DFT results

O-vacancy defect near the interface of an amorphous SiO₂ film on amorphous InGaZnO₄ (model #2), 0.5 Å into the amorphous InGaZnO4 from interface 1 / r2SCAN (remark: one site in one model; one charge is only metastable; includes a wider rearrangement of the stack; the carrier is trapped on other atoms nearby; the same calculation in HSE06 missed its lab check) / Et − Ev (0/-1), a-InGaZnO₄: 2.94 eV
Co substituting for Si at the coincidence interface of tetragonal MoSi2(110) with β-Si3N4(0001), one solute atom per 0.53 nm², matched at 3:1 surface cells, rotated by 29.9°, Si3N4 strained by 3.1% and 2.8% / r2SCAN (remark: this method missed its lab check; an idealized interface, with no sites tried inside the Si3N4; the fracture surfaces are metastable; includes a transfer of charge that parted faces wouldn't have) / Rice-Wang change in work of separation per solute atom, solute on the Si₃N₄ fracture surface (negative if embrittling): 0.63 eV / W_sep(segregated) − W_sep(clean) per unit area, solute on the Si₃N₄ fracture surface: 0.19 J/m2